formula & space group & system & theory & remark & result & measured \\
\hline
Sr2ZrNbO6 & P4/mmm & P = 4 GPa & revPBE & - & density of states within about 0.2 eV of the Fermi level 0.223 states/eV per atom & - \\
Ta & Im-3m & - & MS2 & - & density of states within about 0.2 eV of the Fermi level 1.332 states/eV per atom; mean Fermi velocity 5.985 10⁵ m/s & - \\
MnFePt6 & P4/mmm & - & LAK & - & density of states within about 0.2 eV of the Fermi level 0.423 states/eV per atom; spin polarisation near the Fermi level 4.31 %; largest spin moment on one atom 4.095 μB & - \\
Ti3CN2 & Immm & -2.4% equibiaxial strain in (001) & LDA (VWN) & - & density of states within about 0.2 eV of the Fermi level 0.345 states/eV per atom & - \\
B2 YRh & - & - & DFT-PBEsol & - & density of states within about 0.2 eV of the Fermi level 0.561 states/eV per atom; mean Fermi velocity 4.781 10⁵ m/s; shear modulus (Hill average) 37.50 GPa; Young's modulus (Hill average) 102.0 GPa; elastic constant C11 165.8 GPa; elastic constant C12 100.1 GPa & - \\
TiAl & P-6m2 & -0.8% equibiaxial strain in (11-20) & DFT-r2SCAN & - & density of states within about 0.2 eV of the Fermi level 1.161 states/eV per atom; mean Fermi velocity 3.174 10⁵ m/s; energy relative to the unstrained cell 0.931 meV/atom; mean in-plane stress, positive in tension -0.985 GPa & - \\
Au & C2/m & - & DFT-PBEsol & - & density of states within about 0.2 eV of the Fermi level 0.290 states/eV per atom; mean Fermi velocity 12.57 10⁵ m/s & - \\
AgCu2Al2 & R3m & - & DFT-PBE & - & density of states within about 0.2 eV of the Fermi level 0.294 states/eV per atom; Drude plasma energy (mean over directions) 7.093 eV; Drude plasma energy (in the basal plane) 7.127 eV; Drude plasma energy (along c) 7.025 eV; resistivity times mean free path, ρλ (mean over directions) 9.929 10⁻¹⁶ Ω m²; resistivity times mean free path, ρλ (in the basal plane) 9.319 10⁻¹⁶ Ω m² & - \\
TiNbCo4 & F-43m & - & DFT-PBE & - & density of states within about 0.2 eV of the Fermi level 1.502 states/eV per atom & - \\
rock salt HfC & Fm-3m & - & DFT-PBEsol & - & density of states within about 0.2 eV of the Fermi level 0.144 states/eV per atom; Drude plasma energy (mean over directions) 3.541 eV; resistivity times mean free path, ρλ (mean over directions) 27.13 10⁻¹⁶ Ω m² & - \\
SrCaMn2O6 & Fm-3m & - & DFT-PBE & not the ground state; doubtful & density of states within about 0.2 eV of the Fermi level 0.175 states/eV per atom; spin polarisation near the Fermi level 97.28 % & - \\
NiCoIn & P63/mmc & - & revPBE & - & density of states within about 0.2 eV of the Fermi level 1.268 states/eV per atom; spin polarisation near the Fermi level -49.07 %; largest spin moment on one atom 0.915 μB & - \\
Ag4CuNiSn2 & Pm & ε_biax = -3.6% in the (001) plane, all other strains zero & DFT-PBE & - & density of states within about 0.2 eV of the Fermi level 0.371 states/eV per atom; energy relative to the unstrained cell 32.70 meV/atom; mean in-plane stress, positive in tension -9.044 GPa & - \\
InAlNSb & R3m & - & DFT-PBE & - & density of states within about 0.2 eV of the Fermi level 0.243 states/eV per atom; Drude plasma energy (mean over directions) 2.937 eV; Drude plasma energy (in the basal plane) 3.257 eV; Drude plasma energy (along c) 2.159 eV; resistivity times mean free path, ρλ (mean over directions) 34.65 10⁻¹⁶ Ω m²; resistivity times mean free path, ρλ (in the basal plane) 29.27 10⁻¹⁶ Ω m² & - \\
Cr3NbN4 & P4/mmm & - & revPBE & - & density of states within about 0.2 eV of the Fermi level 0.401 states/eV per atom; spin polarisation near the Fermi level 24.96 %; largest spin moment on one atom 2.733 μB & - \\
VCo2Ge & Fm-3m & - & DFT (LDA) & - & density of states within about 0.2 eV of the Fermi level 1.334 states/eV per atom; mean Fermi velocity 1.555 10⁵ m/s; spin polarisation near the Fermi level -2.57 %; largest spin moment on one atom 0.831 μB & - \\
RuCoNi2 & R-3m & - & LAK & - & density of states within about 0.2 eV of the Fermi level 1.120 states/eV per atom; mean Fermi velocity 3.442 10⁵ m/s; spin polarisation near the Fermi level -42.06 %; largest spin moment on one atom 2.026 μB & - \\
Pb2ZnS2Te & I4mm & with the lattice vectors of Pb2SnS2Te & PBEsol+SOC & - & density of states within about 0.2 eV of the Fermi level 0.214 states/eV per atom & - \\
siderite (FeCO3) & R-3c & - & DFT-PBEsol & - & density of states within about 0.2 eV of the Fermi level 0.900 states/eV per atom; spin polarisation near the Fermi level -100 %; largest spin moment on one atom 3.587 μB & ordered moment = 5 μB (calcite type, for Fe, neutron diffraction) \\
Zr2WMoN4 & Cm & - & rev-vdW-DF2 & doubtful: the average over energy may be far from the value at the Fermi level itself, and can even change the other way & density of states within about 0.2 eV of the Fermi level 0.307 states/eV per atom & - \\
MnRhNiGe & F-43m & with the lattice vectors of MnRhNiSn & RPBE & - & density of states within about 0.2 eV of the Fermi level 0.934 states/eV per atom; mean Fermi velocity 3.188 10⁵ m/s; spin polarisation near the Fermi level -37.09 %; largest spin moment on one atom 4.007 μB & - \\
W7Mo & C2/m & +2.4% equibiaxial strain in (001) & DFT (LDA) & - & density of states within about 0.2 eV of the Fermi level 0.518 states/eV per atom & - \\
MoVN2 & P4/mmm & - & WC & doubtful & density of states within about 0.2 eV of the Fermi level 0.756 states/eV per atom & - \\
RhO2 & I41/amd & - & DFT-PBEsol & - & density of states within about 0.2 eV of the Fermi level 0.742 states/eV per atom; energy relative to the rutile structure 221.4 meV/atom & - \\
CoAg2Cu & Pmm2 & P = 3 GPa & DFT (LDA) & - & density of states within about 0.2 eV of the Fermi level 0.931 states/eV per atom; spin polarisation near the Fermi level -69.34 %; largest spin moment on one atom 1.641 μB & - \\
MnFe3Pt2Co2 & Pmmm & - & r2SCAN+rVV10 & - & density of states within about 0.2 eV of the Fermi level 0.592 states/eV per atom; spin polarisation near the Fermi level -56.50 %; largest spin moment on one atom 3.800 μB & - \\
rock salt LaTe & - & - & DFT-r2SCAN & - & density of states within about 0.2 eV of the Fermi level 0.671 states/eV per atom; mean Fermi velocity 6.718 10⁵ m/s & - \\
TiTaMoAl & F-43m & - & revTPSS & doubtful & density of states within about 0.2 eV of the Fermi level 0.342 states/eV per atom; mean Fermi velocity 2.240 10⁵ m/s & - \\
AlB3P4 & Imm2 & - & DFT (LDA) & doubtful & density of states within about 0.2 eV of the Fermi level 0.047 states/eV per atom & - \\
WTaS3Te & P3m1 & - & PBE+D3(BJ) & - & density of states within about 0.2 eV of the Fermi level 0.427 states/eV per atom & - \\
TiSTe & P-3m1 & - & r2SCAN+rVV10 & - & density of states within about 0.2 eV of the Fermi level 0.371 states/eV per atom & - \\
CuAl4 & R-3m & - & BLYP & - & density of states within about 0.2 eV of the Fermi level 0.396 states/eV per atom & - \\